Computed values

## glassy SiO$_2$ of low density, one N2 molecule, at one cell's lowest site, centred 3.26 Å from the nearest atom of the undisturbed glass, closest contact N to O 3.17 Å
PBE0-D3(BJ) on r2SCAN+rVV10 geometries results
remark: not checked against measurements; the glass is a bond-switching model
solution energy (from the free gas, negative if bound): -0.30 eV

## an extra Ag atom in amorphous As2Se3, charge +1, Fermi level at mid-gap, mean over cells' lowest sites
PBEsol on r2SCAN geometries results
remark: not checked against measurements; a learned potential made the glass; the guest binds to a flaw of the glass in some cells
solution energy (against bulk Ag): -0.05 eV
solution energy (against a free Ag atom): -3.14 eV

## NiAl (Pm$\bar{3}$m, No. 221), Si$_{Al}$, rich limits set by the pure elements or spontaneous vacancies, ignoring other compounds
PBEsol on r2SCAN geometries results
remark: not checked against measurements
solution energy (Ni-rich, Si from bulk Si): -1.21 eV
solution energy (Al-rich, Si from bulk Si): -0.09 eV

## TiAl$_3$ (I4/mmm, No. 139), V_Ti–Cl complex, Cl next to 3 Ti and 9 Al, one Al atom moved from its own site to a site of Ti, including the vacancy's formation, Cl taken from Cl2 gas, removed Ti referred to the pure element
RPBE on rescaled r2SCAN geometries results
remark: not checked against measurements
solution energy (without zero-point energy): 3.12 eV
solution energy (with zero-point energy from r2SCAN): 3.15 eV

## Ta2N (P-31m), Si on Ta's site
RPBE on r2SCAN geometries results
remark: not checked against measurements
solution energy (against bulk Si and bulk Ta): 2.80 eV

## Zn atom inserted into amorphous Al$_2$SiO$_5$, charge +2, Fermi level at mid-gap, mean over cells' lowest sites
r2SCAN+rVV10 on r2SCAN geometries results
remark: not checked against measurements; a learned potential made the glass
solution energy (against bulk Zn): 0.54 eV
solution energy (against a free Zn atom): -1.14 eV

## NiSi (Pnma), Zn on Si's site
RPBE on r2SCAN geometries results
remark: not checked against measurements
solution energy (against bulk Zn and bulk Si): 0.47 eV

## Rh atom inserted into amorphous W$_2$C, relaxed from the largest voids, mean over sites
RPBE on r2SCAN geometries results
remark: not checked against measurements; a learned potential made the glass; the glass settled further at some sites
solution energy (against bulk Rh): 0.38 eV

## Rh atom inserted into amorphous NbN, relaxed from the largest voids, mean over sites
r2SCAN results
remark: not checked against measurements; a learned potential made the glass; the glass settled further at some sites
solution energy (against bulk Rh): 0.21 eV

## porous organosilicate glass (SiCOH) with two methyl groups to three Si (modelled as Si27C18O45H54), one He atom, at one cell's lowest site, centred 3.29 Å from the nearest atom of the undisturbed glass, closest contact He to O 3.29 Å
r2SCAN+rVV10 results
remark: not checked against measurements; the glass is a bond-switching model
solution energy (from the free gas, negative if bound): -0.02 eV
zero-point correction to the solution energy: 0.01 eV

## amorphous phosphosilicate with a 1:8 phosphorus-to-silicon atom ratio (represented by Si$_{32}$P$_4$O$_{74}$), one He atom, at one cell's lowest site, centred 3.26 Å from the nearest atom of the undisturbed glass, closest contact He to O 3.26 Å
r2SCAN+rVV10 results
remark: not checked against measurements; the glass is a bond-switching model
solution energy (from the free gas, negative if bound): -0.05 eV
zero-point correction to the solution energy: 0.01 eV

## additional Ca atom in carbon-doped oxide (SiCOH) with one methyl per Si atom, charge +1, Fermi level at mid-gap, mean over cells' lowest sites
r2SCAN+rVV10 on r2SCAN geometries results
remark: not checked against measurements; the glass is a bond-switching model
solution energy (against bulk Ca): -0.19 eV
solution energy (against a free Ca atom): -2.43 eV

## Ta (Im$\bar{3}$m, No. 229), F at a vacancy trap site, F next to 5 Ta, including the vacancy's formation, F taken from HF with release of H2
r2SCAN+rVV10 on rescaled r2SCAN geometries results
remark: not checked against measurements
solution energy (without zero-point energy): 2.16 eV
solution energy (with zero-point energy from r2SCAN): 2.09 eV

## Mo atom inserted into amorphous Al$_2$O$_3$, charge 0, mean over cells' lowest sites
DD-PBE0 on r2SCAN geometries results
remark: not checked against measurements; a learned potential made the glass
solution energy (against a free Mo atom): -0.56 eV

## W (Im$\bar{3}$m, No. 229), I$_{i}$, most stable site, I next to 9 W, host W displaced off the lattice sites, I taken from I2 gas
PBEsol on rescaled r2SCAN geometries results
remark: not checked against measurements; the small cell strains the interstitial, raising its energy
solution energy (without zero-point energy): 13.75 eV
solution energy (with zero-point energy from r2SCAN): 13.79 eV

## one excess Ni atom in hydrogenated a-SiN at 20 at.% H, charge +2, Fermi level at mid-gap, mean over cells' lowest sites
HSE06 on r2SCAN geometries results
remark: not checked against measurements; the glass is a bond-switching model; the guest binds to a flaw of the glass in some cells
solution energy (against a free Ni atom): -1.32 eV

## MoSi$_2$ (I4/mmm, No. 139), Ru$_{Si}$, rich limits set by the pure elements or spontaneous vacancies, ignoring other compounds
PBEsol on r2SCAN geometries results
remark: not checked against measurements; may not be converged with the cell's size
solution energy (Mo-rich, Ru from bulk Ru): 2.72 eV
solution energy (Si-rich, Ru from bulk Ru): 3.62 eV

## Ge atom inserted into amorphous InGaZnO$_4$, charge +4, Fermi level at mid-gap, mean over cells' lowest sites
DD-PBE0 on r2SCAN geometries results
remark: not checked against measurements; a learned potential made the glass
solution energy (against a free Ge atom): -8.67 eV

## TiSi$_2$ (Fddd, No. 70), O$_{i}$, most stable site, O next to 2 Si and 1 Ti, O taken from H2O with release of H2
r2SCAN results
remark: not checked against measurements
solution energy (without zero-point energy): 1.43 eV
solution energy (with zero-point energy): 1.21 eV

## interstitial Li in a-SiCN:H with 39 at.% H, charge 0, mean over cells' lowest sites
PBEsol on r2SCAN geometries results
remark: not checked against measurements; the glass is a bond-switching model; charge or spin leaves the guest in some cells; the glass settled further in some cells
solution energy (against bulk Li): 0.34 eV
solution energy (against a free Li atom): -1.34 eV

## non-crystalline HfSiO$_4$, one Kr atom, at one cell's lowest site, centred 3.32 Å from the nearest atom of the undisturbed glass, closest contact Kr to O 3.38 Å
r2SCAN+rVV10 results
remark: not checked against measurements; a learned potential made the glass
solution energy (from the free gas, negative if bound): -0.38 eV
zero-point correction to the solution energy: 0.01 eV

## interstitial Co in a-SiCN:H with 39 at.% H, charge -1, Fermi level at mid-gap, mean over cells' lowest sites
r2SCAN results
remark: not checked against measurements; the glass is a bond-switching model
solution energy (against bulk Co): 2.34 eV
solution energy (against a free Co atom): -2.28 eV

## Ni (Fm$\bar{3}$m, No. 225), O at a vacancy trap site, ferromagnetic, O next to 4 Ni, including the vacancy's formation, O taken from O2 gas
r2SCAN on rescaled RPBE geometries results
remark: not checked against measurements; this functional tends to overestimate metals' moments
solution energy (without zero-point energy): 0.68 eV
solution energy (with zero-point energy from RPBE): 0.69 eV

## MoN (Pnma, No. 62), Al$_{N}$
PBEsol on r2SCAN geometries results
remark: not checked against measurements; the perfect host can distort, which makes this less sure
solution energy (against bulk Al and N2): 6.10 eV

## Al$_3$Sc (Pm$\bar{3}$m, No. 221), Mn$_{Al}$, rich limits set by the pure elements or spontaneous vacancies, ignoring other compounds
PBEsol on r2SCAN geometries results
remark: not checked against measurements
solution energy (Al-rich, Mn from bulk Mn): 0.69 eV
solution energy (Sc-rich, Mn from bulk Mn): 0.06 eV

## Mo (Im$\bar{3}$m, No. 229), Ru$_{Mo}$
PBEsol on r2SCAN geometries results
remark: not checked against measurements
solution energy (against bulk Ru): 0.63 eV

## an extra Al atom in hydrogenated amorphous silicon carbonitride (SiCN:H) with 39% H, charge +1, Fermi level at mid-gap, mean over cells' lowest sites
r2SCAN results
remark: not checked against measurements; the glass is a bond-switching model; the glass settled further in some cells
solution energy (against bulk Al): 0.33 eV
solution energy (against a free Al atom): -3.26 eV

## extra zinc atom in amorphous SiO$_2$ with an OH content of one group per six Si atoms, charge +2, Fermi level at mid-gap, mean over cells' lowest sites
r2SCAN+rVV10 on r2SCAN geometries results
remark: not checked against measurements; the glass is a bond-switching model
solution energy (against bulk Zn): 1.85 eV
solution energy (against a free Zn atom): 0.16 eV

## Cu (Fm-3m), Mo on Cu's site
RPBE on r2SCAN geometries results
remark: not checked against measurements
solution energy (against bulk Mo): 1.82 eV

## TiB$_2$ (P6/mmm, No. 191), W$_{Ti}$, rich limits set by the pure elements or spontaneous vacancies, ignoring other compounds
r2SCAN results
remark: not checked against measurements; may not be converged with the cell's size
solution energy (Ti-rich, W from bulk W): 2.27 eV
solution energy (B-rich, W from bulk W): -1.10 eV

## interstitial Mg atom in organosilicate glass (SiCOH) with one methyl per three Si atoms, charge +2, Fermi level at mid-gap, mean over cells' lowest sites
PBEsol on r2SCAN geometries results
remark: not checked against measurements; the glass is a bond-switching model
solution energy (against bulk Mg): 0.50 eV
solution energy (against a free Mg atom): -1.21 eV

## Zn atom inserted into amorphous WN, relaxed from the largest voids, mean over sites
r2SCAN results
remark: not checked against measurements; a learned potential made the glass; the glass settled further at some sites
solution energy (against bulk Zn): 1.00 eV